Simulation summary

According to DFT-r2SCAN, ZnBa₃Te₂O₉ (space group P3̄m1, trigonal) has a reflectivity for light of wavelength 450 nm of 10 %, a reflectivity for light of wavelength 550 nm of 11 %, a reflectivity for light of wavelength 633 nm of 10 % and a reflectivity for light of wavelength 650 nm of 12 %. According to DFT-r2SCAN, Mg2HfPd2 (space group Cmmm) has a reflectivity for light of wavelength 450 nm of 42 %, a reflectivity for light of wavelength 550 nm of 47 %, a reflectivity for light of wavelength 633 nm of 61 % and a reflectivity for light of wavelength 650 nm of 63 %. At the DFT-r2SCAN level, Bi₄Pd₂Rh (space group C2/m, monoclinic) shows a reflectivity for light of wavelength 450 nm of 58 %, a reflectivity for light of wavelength 550 nm of 63 %, a reflectivity for light of wavelength 633 nm of 67 % and a reflectivity for light of wavelength 650 nm of 68 %. At the DFT-r2SCAN level, AlVNbTi (space group F4̄3m, cubic) shows a reflectivity for light of wavelength 450 nm of 54 %, a reflectivity for light of wavelength 550 nm of 54 %, a reflectivity for light of wavelength 633 nm of 58 % and a reflectivity for light of wavelength 650 nm of 58 %. According to DFT-r2SCAN, Au₃Cu₈ (space group C2/m, monoclinic) has a reflectivity for light of wavelength 450 nm of 54 %, a reflectivity for light of wavelength 550 nm of 64 %, a reflectivity for light of wavelength 633 nm of 69 % and a reflectivity for light of wavelength 650 nm of 70 %. At the DFT-r2SCAN level, BaMg3Ir (space group Pm-3m) shows a reflectivity for light of wavelength 450 nm of 49 %, a reflectivity for light of wavelength 550 nm of 42 %, a reflectivity for light of wavelength 633 nm of 38 % and a reflectivity for light of wavelength 650 nm of 37 %. According to DFT-r2SCAN, RuCo₂La₈ (space group C2/m, monoclinic) has a reflectivity for light of wavelength 450 nm of 57 %, a reflectivity for light of wavelength 550 nm of 59 %, a reflectivity for light of wavelength 633 nm of 61 % and a reflectivity for light of wavelength 650 nm of 62 %. At the DFT-r2SCAN level, V4AuGaC2 (space group P-6m2) shows a reflectivity for light of wavelength 450 nm of 50 %, a reflectivity for light of wavelength 550 nm of 54 %, a reflectivity for light of wavelength 633 nm of 59 % and a reflectivity for light of wavelength 650 nm of 58 %. At the DFT-r2SCAN level, GaLa₃ (space group P2₁/m, monoclinic) shows a reflectivity for light of wavelength 450 nm of 65 %, a reflectivity for light of wavelength 550 nm of 66 %, a reflectivity for light of wavelength 633 nm of 66 % and a reflectivity for light of wavelength 650 nm of 66 %. At the DFT-r2SCAN level, ZnRh₄Sc₂Y (space group R3̄m, rhombohedral) shows a reflectivity for light of wavelength 450 nm of 41 %, a reflectivity for light of wavelength 550 nm of 45 %, a reflectivity for light of wavelength 633 nm of 52 % and a reflectivity for light of wavelength 650 nm of 53 %. According to DFT-r2SCAN, Zn₁₄AgSc (space group Amm2, orthorhombic) has a reflectivity for light of wavelength 450 nm of 76 %, a reflectivity for light of wavelength 550 nm of 74 %, a reflectivity for light of wavelength 633 nm of 73 % and a reflectivity for light of wavelength 650 nm of 73 %. At the DFT-r2SCAN level, Au₃KSi₂ (space group C2/m, monoclinic) shows a reflectivity for light of wavelength 450 nm of 42 %, a reflectivity for light of wavelength 550 nm of 48 %, a reflectivity for light of wavelength 633 nm of 50 % and a reflectivity for light of wavelength 650 nm of 50 %. According to DFT-r2SCAN, Sn₂InAuBa (space group I4mm, tetragonal) has a reflectivity for light of wavelength 450 nm of 53 %, a reflectivity for light of wavelength 550 nm of 55 %, a reflectivity for light of wavelength 633 nm of 56 % and a reflectivity for light of wavelength 650 nm of 56 %. According to DFT-r2SCAN, CuPd₂Ti (space group Pmmn, orthorhombic) has a reflectivity for light of wavelength 450 nm of 52 %, a reflectivity for light of wavelength 550 nm of 56 %, a reflectivity for light of wavelength 633 nm of 58 % and a reflectivity for light of wavelength 650 nm of 58 %. According to DFT-r2SCAN, TaGeSi (space group P4/nmm, tetragonal) has a reflectivity for light of wavelength 450 nm of 48 %, a reflectivity for light of wavelength 550 nm of 44 %, a reflectivity for light of wavelength 633 nm of 41 % and a reflectivity for light of wavelength 650 nm of 40 %. According to DFT-r2SCAN, Ga₇NiY₂ (space group P4mm, tetragonal) has a reflectivity for light of wavelength 450 nm of 60 %, a reflectivity for light of wavelength 550 nm of 62 %, a reflectivity for light of wavelength 633 nm of 62 % and a reflectivity for light of wavelength 650 nm of 63 %. According to DFT-r2SCAN, ScTiCu (space group P4/nmm) has a reflectivity for light of wavelength 450 nm of 47 %, a reflectivity for light of wavelength 550 nm of 62 %, a reflectivity for light of wavelength 633 nm of 59 % and a reflectivity for light of wavelength 650 nm of 59 %. At the DFT-r2SCAN level, BiSnPd₂Sr (space group P4/nmm, tetragonal) shows a reflectivity for light of wavelength 450 nm of 29 %, a reflectivity for light of wavelength 550 nm of 58 %, a reflectivity for light of wavelength 633 nm of 67 % and a reflectivity for light of wavelength 650 nm of 67 %. According to DFT-r2SCAN, Zn₃Rh₄Ti (space group I4/mmm, tetragonal) has a reflectivity for light of wavelength 450 nm of 57 %, a reflectivity for light of wavelength 550 nm of 54 %, a reflectivity for light of wavelength 633 nm of 54 % and a reflectivity for light of wavelength 650 nm of 54 %. At the DFT-r2SCAN level, AgMg₆La (space group R3̄m, rhombohedral) shows a reflectivity for light of wavelength 450 nm of 67 %, a reflectivity for light of wavelength 550 nm of 77 %, a reflectivity for light of wavelength 633 nm of 75 % and a reflectivity for light of wavelength 650 nm of 74 %. At the DFT-r2SCAN level, Sc3IrGa3 (space group C2/m) shows a reflectivity for light of wavelength 450 nm of 44 %, a reflectivity for light of wavelength 550 nm of 50 %, a reflectivity for light of wavelength 633 nm of 52 % and a reflectivity for light of wavelength 650 nm of 53 %. According to DFT-r2SCAN, CuZn7 (space group Fm-3m) has a reflectivity for light of wavelength 450 nm of 85 %, a reflectivity for light of wavelength 550 nm of 88 %, a reflectivity for light of wavelength 633 nm of 89 % and a reflectivity for light of wavelength 650 nm of 89 %. According to DFT-r2SCAN, ScPdLaSe₃ (space group P2₁/m, monoclinic) has a reflectivity for light of wavelength 450 nm of 37 %, a reflectivity for light of wavelength 550 nm of 38 %, a reflectivity for light of wavelength 633 nm of 38 % and a reflectivity for light of wavelength 650 nm of 38 %. According to DFT-r2SCAN, Mg₆Ca₇Si₁₄ (space group P6/mmm, hexagonal) has a reflectivity for light of wavelength 450 nm of 51 %, a reflectivity for light of wavelength 550 nm of 43 %, a reflectivity for light of wavelength 633 nm of 43 % and a reflectivity for light of wavelength 650 nm of 43 %.